First-principles data

orthorhombic Sr2Pt4Ga3Bi (space group C222, No. 21), Sn(Ga) (4-fold site), 1 in every 9 substituted; OFR2 (remark: doubtful: it includes the strain energy of another functional's geometry); ΔE_sub 0.1 eV
(110)-oriented tetragonal Mn4Co3Ni surface (space group P4/mmm, No. 123), 4.0 Å thick; PBEsol; magnetic moment per atom 2.0 μB/atom
cubic LaAg4Zn (space group F-43m, No. 216), Li(Ag), 1 in every 16 substituted; BEEF-vdW; DOS near E_F (about ±0.4 eV) 0.467 states/eV per atom
1T-SiTe2 (space group P-3m1), Ir substituting for Si, 1 in 9; rev-vdW-DF2; DOS near E_F (about ±0.4 eV) 0.466 states/eV per atom
La3Au2As4, (010)-oriented film, approximately 8 Å thick, indexed in the ordered unit cell, with Bi on the outermost As sites; HSE12+SOC; electron work function 4.2 eV
tetragonal Ba3NiN2O (space group P4/mmm, No. 123); r2SCAN+rVV10; computed largest spacing between adjacent energy levels near the Fermi level 0.447 eV; computed highest occupied to lowest unoccupied eigenvalue gap 0.447 eV
monoclinic MgSnAt4 (space group C2/m, No. 12); r2SCAN+rVV10; conduction-band effective mass 0.28 m0
cubic TiNi4Au (space group F-43m, No. 216), neutral Ni(Ti), simulation box of 24 atoms; r2SCAN; DOS near E_F (about ±0.4 eV) 0.858 states/eV per atom; near-E_F spin polarization -36.16 %; net μ_spin per cell 5.849 μ_B; largest local spin magnetic moment μ_spin 0.864 μ_B
Hf2NbC3 (space group P-3m1), (10-10) surface, 5.6 Å film; HSE06 (remark: doubtful: it includes the strain energy of another functional's geometry); surface formation energy 3.7 J/m²
Al10As8BiP (space group P-4); HSE06; mean atomic volume 23 Å³/atom
orthorhombic zinc metasilicate (ZnSiO3) (space group Ibam, No. 72), Ni(Si), 1 in every 8 substituted; HSE06; computed largest spacing between adjacent energy levels near the Fermi level 1.554 eV; computed highest occupied to lowest unoccupied eigenvalue gap 1.152 eV; net μ_spin per cell 4 μ_B; largest local spin magnetic moment μ_spin 2.188 μ_B
triclinic indium sulfide (In2S3) (space group P1, No. 1), Te(S) (site 2 of 3), 1 in every 21 substituted; r2SCAN+D3(BJ); computed largest spacing between adjacent energy levels near the Fermi level 1.278 eV; computed highest occupied to lowest unoccupied eigenvalue gap 1.278 eV [experiment: undoped In2S3 (β, I41/amd): band gap 2.0 eV]
rhombohedral scandium iodide (ScI3) (space group R-3, No. 148), freestanding sheet, 4 ML; LDA; ionisation energy 6.5 eV
PdPbF6 (space group R-3m); HSE06; E_form -1.8 eV/atom
(10-10)-oriented hexagonal ScPdP surface (space group P-62m, No. 189), 22.6 Å thick; r2SCAN+SOC (remark: doubtful: it includes the strain energy of another functional's geometry); surface formation energy 1.8 J/m²
AuSbS2 (space group P-1), neutral S vacancy (3-fold site), 32-atom cell; PBEsol; mean outward NN displacement Δr around the defect -0.124 Å; largest atomic shift in the host crystal 1.216 Å